## orthorhombic In1 O5 Sr2 V1 [Ima2]
PBE+U results
magnetic moment: 0.2 Bohr magnetons per atom

## hexagonal F9 Mn2 Rb3 Zn1 [P6_3/mmc]
r2SCAN results
largest single-site spin moment (m_max): 4.600 μ_B